monoclinic PtPdSe₄ (P2₁/c) by rev-vdW-DF2 → longest center-to-vertex distance in the Se coordination polyhedron 2.479 Å
monoclinic Bi₃SbSeTe₅ (Cm), biaxial ε∥ = +1%, (100) plane by PBE+D3(BJ) → longest center-to-vertex distance in the Se coordination polyhedron 2.918 Å, strain component in the direction normal to (100) -1.084 %
monoclinic Fe₃Se₄ (C2/m), biaxial ε∥ = +0.8%, (010) plane by DFT-PBEsol → longest center-to-vertex distance in the Se coordination polyhedron 2.523 Å
monoclinic ordered SnS₀.₅Se₁.₅ (C2/m), biaxial ε∥ = +2%, (100) plane by PBE+D3(BJ) → longest center-to-vertex distance in the Se coordination polyhedron 2.758 Å, strain component in the direction normal to (100) -2.449 %
Sr3CaSe4 (Cmmm), -0.8% biaxial strain in the (001) plane by DFT-PBE → longest center-to-vertex distance in the Se coordination polyhedron 3.158 Å, strain component in the direction normal to (001) 0.527 %
Ge2SSe (P21/m), +1.5% uniaxial strain along [010] by rev-vdW-DF2 → longest center-to-vertex distance in the Se coordination polyhedron 2.601 Å, mean strain normal to the load axis -0.649 %
monoclinic Pb₂SiSe₄ (P2₁/c), biaxial ε∥ = +1.5%, (001) plane by DFT-PBEsol → longest center-to-vertex distance in the Se coordination polyhedron 2.294 Å, strain component in the direction normal to (001) -1.383 %
triclinic Sn₂SiGeSe₈ (P1̄) by DFT-PBEsol → longest center-to-vertex distance in the Se coordination polyhedron 3.013 Å
orthorhombic BiSb₃Se₂Te₄ (Imm2), external pressure of 0.5 GPa by DFT-r2SCAN → longest center-to-vertex distance in the Se coordination polyhedron 3.183 Å, relative change in volume ΔV/V0 -1.327 %
Ba2YInSe5 (Cmc21), +4.5% biaxial strain in the (001) plane by DFT-r2SCAN → longest center-to-vertex distance in the Se coordination polyhedron 3.010 Å, strain component in the direction normal to (001) -4.027 %
orthorhombic VSe (Cmcm) by DFT-PBEsol → longest center-to-vertex distance in the Se coordination polyhedron 2.566 Å
ZrTiSe4 (P2/m), +0.5% biaxial strain in the (100) plane by PBE+D3(BJ) → longest center-to-vertex distance in the Se coordination polyhedron 2.667 Å, strain component in the direction normal to (100) -0.257 %